Relaxed structures from a DFT study of the reaction RhCl(CO)2* → RhCl(CO)* + CO* on Al/Rh-terminated RhAl(110) precovered with 5.9 Cl per nm²

They can include metastable forms and reference structures, such as a clean host or a free molecule. Learned potentials proposed many of the starting structures, and made any amorphous part.

A slab (Al32Cl6Rh32), relaxed in rev-vdW-DF2 with the first 32 atoms held:
70
Lattice="10.3569 0 0 -3.4523 9.7646 0 0 0 25" pbc="T T F"
Rh 0.863 1.221 6
Al 3.452 1.221 6
Rh 6.042 1.221 6
Al 8.631 1.221 6
Al 0 3.662 6
Rh 2.589 3.662 6
Al 5.178 3.662 6
Rh 7.768 3.662 6
Rh -0.863 6.103 6
Al 1.726 6.103 6
Rh 4.315 6.103 6
Al 6.905 6.103 6
Al -1.726 8.544 6
Rh 0.863 8.544 6
Al 3.452 8.544 6
Rh 6.042 8.544 6
Al 0 0 8.114
Rh 2.589 0 8.114
Al 5.178 0 8.114
Rh 7.768 0 8.114
Rh -0.863 2.441 8.114
Al 1.726 2.441 8.114
Rh 4.315 2.441 8.114
Al 6.905 2.441 8.114
Al -1.726 4.882 8.114
Rh 0.863 4.882 8.114
Al 3.452 4.882 8.114
Rh 6.042 4.882 8.114
Rh -2.589 7.324 8.114
Al 0 7.324 8.114
Rh 2.589 7.324 8.114
Al 5.179 7.324 8.114
Rh 0.877 1.229 10.206
Rh 6.048 1.222 10.24
Al -0.001 3.667 10.209
Rh 2.586 3.656 10.209
Al 5.173 3.654 10.199
Rh 7.774 3.657 10.206
Rh -0.889 6.123 10.214
Al 1.713 6.098 10.223
Rh 4.302 6.1 10.171
Al 6.895 6.107 10.223
Al -1.736 8.546 10.245
Al 3.436 8.548 10.225
Rh 0.857 8.554 10.221
Rh 6.031 8.562 10.177
Al 3.453 1.225 10.261
Al 8.636 1.226 10.257
Rh -0.885 2.532 12.245
Rh 4.296 2.525 12.241
Rh 0.767 4.916 12.188
Rh 5.938 4.907 12.165
Rh 2.516 7.332 12.196
Rh 2.483 0.03 12.268
Al 5.13 7.295 12.338
Rh 7.632 7.368 12.25
Rh 4.357 9.68 12.27
Al 10.312 0.041 12.378
Al 6.982 2.424 12.411
Al 8.585 4.91 12.438
Al 5.115 0.036 12.453
Al 1.79 2.43 12.484
Al 3.4 4.896 12.454
Al -0.023 7.334 12.478
Cl 5.806 3.196 14.248
Cl 0.587 3.119 14.328
Cl 3.067 6.032 14.413
Cl 8.082 5.953 14.392
Cl -0.278 8.658 14.392
Cl 2.993 9.73 14.357
